Simulation summary

[r2SCAN] orthorhombic Ti6C4Sb in Cmcm: energy of formation = -0.9 eV/atom